Task: estimate the GGA-PBE result for orthorhombic Pb3SnTi2O9 (Pmm2, no. 25) ((010)-plane biaxial strain: +3.6%).
Answer: longest Pb bond length in the first coordination shell 2.980 Å and out-of-plane strain normal to (010) -2.531 %